Computed values

Task: estimate the transition-state theory on HSE06-D3(BJ)//r²SCAN+rVV10 result for the reaction O-GeF3* + H2O → O-GeF2(OH)* + HF (co-reactant's ligand exchange; following O-H* + GeF4 → O-GeF3* + HF; the grafted Ge is bonded to one O of the surface) on α-cristobalite SiO$_2$(101) with a single-silanol surface concentration of 4.9 × 10¹⁴ cm⁻² (1.63 nm² cell) (remark: r2SCAN+rVV10 missed its lab check on barriers; a higher saddle may lie on the way; the products lie above the transition state).
Answer: log10 of the reaction rate per free site (s⁻¹) from the gas phase at 1 Torr and 100 °C 4.8, log10 of the reaction rate per free site (s⁻¹) from the gas phase at 1 Torr and 200 °C 3.8, log10 of the reaction rate per free site (s⁻¹) from the gas phase at 1 Torr and 300 °C 3.1, log10 of the reaction rate per free site (s⁻¹) from the gas phase at 1 Torr and 400 °C 2.7, common logarithm of the rate coefficient in s⁻¹ for reaction from the adsorbed state at T = 100 °C 8.4 and common logarithm of the rate coefficient in s⁻¹ for reaction from the adsorbed state at T = 200 °C 9.1

Task: estimate the transition-state theory on RPBE//r²SCAN+rVV10 result for the reaction Si2H6(g) → SiH3* + SiH3* (dissociative adsorption) at two top atoms that face each other across a trough (bare Si and bare Si) on otherwise H-covered Si(110) (1.25 nm² cell) (remark: r2SCAN+rVV10 missed its lab check on barriers; a barrierless path may exist).
Answer: log10 of the reaction rate per free site in s⁻¹ from the gas at 1 Torr and 400 °C -5.1, log10 of the reaction rate per free site in s⁻¹ from the gas at 1 Torr and 600 °C -3.3, log10 of the reaction rate per free site in s⁻¹ from the gas at 1 Torr and 800 °C -2.1 and log10 of the reaction rate per free site in s⁻¹ from the gas at 1 Torr and 1000 °C -1.3

Task: estimate the transition-state theory on rev-vdW-DF2//r²SCAN+rVV10 result for the reaction SiH2Cl2(g) + Cl* → H* + SiHCl3(g) (exchange with a surface group; the two bonds swap partners) at a surface Ge atom on Cl-covered Ge(001)-2×1 (2.56 nm² cell) (remark: not checked against measurements).
Answer: log10 of the reaction rate per free site in s⁻¹ from the gas at 1 Torr and 300 °C -8.3, log10 of the reaction rate per free site in s⁻¹ from the gas at 1 Torr and 400 °C -6.8, log10 of the reaction rate per free site in s⁻¹ from the gas at 1 Torr and 500 °C -5.7, log10 of the rate coefficient in s⁻¹ for crossing the barrier out of the adsorbed state at 300 °C 1.4 and log10 of the rate coefficient in s⁻¹ for crossing the barrier out of the adsorbed state at 400 °C 3.0

Q: What does transition-state theory on HSE06-D3(BJ)//r²SCAN+rVV10 with a CCSD(T) cluster correction give for the reaction NH2(g) + H* → NH3(g) (abstraction by a radical) at a surface C atom on H-covered diamond(111) (0.88 nm² cell) (remark: r2SCAN+rVV10 missed its lab check on barriers)?
A: The log10 of the reaction rate per free site in s⁻¹ from the gas at 1 Torr and 700 °C is 2.5, the log10 of the reaction rate per free site in s⁻¹ from the gas at 1 Torr and 900 °C is 2.8 and the log10 of the reaction rate per free site in s⁻¹ from the gas at 1 Torr and 1100 °C is 3.1.

Task: estimate the transition-state theory on r²SCAN+rVV10 result for the reaction H2O(g) + C2H5* → OH* + C2H6(g) (exchange with a surface group; the molecule's H atom bonds to the surface group's C atom, and the rest of the molecule stays on the surface) at a surface Ga atom on otherwise H-covered GaN(0001) (H on three top atoms in four, a neighbouring Ga bears H, 1.05 nm² cell) (remark: not checked against measurements).
Answer: log10 of the reaction rate per free site in s⁻¹ from the gas at 1 Torr and 700 °C 4.7, log10 of the reaction rate per free site in s⁻¹ from the gas at 1 Torr and 900 °C 4.4, log10 of the reaction rate per free site in s⁻¹ from the gas at 1 Torr and 1100 °C 4.2, log10 of the rate coefficient in s⁻¹ for crossing the barrier out of the adsorbed state at 700 °C 8.2, log10 of the rate coefficient in s⁻¹ for crossing the barrier out of the adsorbed state at 900 °C 9.0 and log10 of the rate coefficient in s⁻¹ for crossing the barrier out of the adsorbed state at 1100 °C 9.5

Task: estimate the transition-state theory on rev-vdW-DF2//r²SCAN+rVV10 result for the reaction N-SiH2Me* + NH3 → N-SiHMe(NH2)* + H2 (co-reactant's ligand exchange; following N-H* + SiH3Me → N-SiH2Me* + H2; the grafted Si is bonded to one NH of the surface) on NH$_2$/NH-terminated β-Si$_3$N$_4$(0001) (6.0 and 6.0 nm⁻², respectively) (1.50 nm² cell) (remark: r2SCAN+rVV10 missed its lab check on barriers).
Answer: log10 of the reaction rate per free site (s⁻¹) from the gas phase at 1 Torr and 100 °C -15.6, log10 of the reaction rate per free site (s⁻¹) from the gas phase at 1 Torr and 200 °C -12.0, log10 of the reaction rate per free site (s⁻¹) from the gas phase at 1 Torr and 300 °C -9.7, log10 of the reaction rate per free site (s⁻¹) from the gas phase at 1 Torr and 400 °C -8.0, common logarithm of the rate coefficient in s⁻¹ for reaction from the adsorbed state at T = 100 °C -8.1 and common logarithm of the rate coefficient in s⁻¹ for reaction from the adsorbed state at T = 200 °C -4.0

Q: What does transition-state theory on HSE06-D3(BJ)//r²SCAN+rVV10 give for the etch step (*C)3Si• + PF5(g) → (*C)3SiF + PF4(g) (the dangling bond taking F from PF5) on H/4H-SiC(0001) at a coverage of one H on every surface Si site (0.98 nm² cell) (remark: this method missed its lab check on barriers; on the hexagonally stacked one of this polytype's two terraces; semilocal DFT tends to lower or remove radicals' barriers)?
A: The log10 of the reaction rate per free site in s⁻¹ from the gas phase at 1 Torr and 25 °C is -7.6, the log10 of the reaction rate per free site in s⁻¹ from the gas phase at 1 Torr and 250 °C is -3.2, the log10 of the reaction rate per free site in s⁻¹ from the gas phase at 1 Torr and 600 °C is -0.6, the common logarithm of the rate coefficient in s⁻¹ for crossing the barrier from the adsorbed state at 25 °C is -0.8, the common logarithm of the rate coefficient in s⁻¹ for crossing the barrier from the adsorbed state at 250 °C is 5.0 and the common logarithm of the rate coefficient in s⁻¹ for crossing the barrier from the adsorbed state at 600 °C is 8.2.

Task: estimate the transition-state theory on RPBE//r²SCAN+rVV10 result for the reaction N-AlMe(OiPr)* + NH2 → N-Al(NH2)(OiPr)* + Me (ligand's substitution by a radical; following N-H* + AlMe2(OiPr) → N-AlMe(OiPr)* + CH4; the grafted Al is bonded to one N and one NH2 of the surface) on AlN(10-10), with one NH2 on each top Al and one H on each top N (0.93 nm² cell) (remark: not checked against measurements).
Answer: log10 of the reaction rate per free site in s⁻¹ from the gas at 1 Torr and 100 °C -15.7, log10 of the reaction rate per free site in s⁻¹ from the gas at 1 Torr and 200 °C -11.8, log10 of the reaction rate per free site in s⁻¹ from the gas at 1 Torr and 300 °C -9.3 and log10 of the reaction rate per free site in s⁻¹ from the gas at 1 Torr and 400 °C -7.5

Task: estimate the transition-state theory on r²SCAN+rVV10 result for the etch step (*GeH)(*Si)2Si(OH) + H2O(g) → (*Si)2Si(OH)2 + *GeH2 (H2O breaking the Si-Ge dimer bond) on Si$_{0.5}$Ge$_{0.5}$(100) in which every dimer has its Si capped by OH and its Ge by H, on alternate sides of the row (at a site where one Si atom starts bonded to O at 1.66, Si at 2.35, Si at 2.37, Ge at 2.47 Å, 1.22 nm² cell) (remark: this method missed its lab check on barriers; one random arrangement of the alloy).
Answer: log10 of the reaction rate per free site (s⁻¹) from the gas at 1 Torr and 25 °C -9.6, log10 of the reaction rate per free site (s⁻¹) from the gas at 1 Torr and 250 °C -4.5, log10 of the reaction rate per free site (s⁻¹) from the gas at 1 Torr and 600 °C -1.7, log10 of the unimolecular rate constant in s⁻¹ at 25 °C, adsorbed state to transition state -9.5, log10 of the unimolecular rate constant in s⁻¹ at 250 °C, adsorbed state to transition state -0.3 and log10 of the unimolecular rate constant in s⁻¹ at 600 °C, adsorbed state to transition state 4.6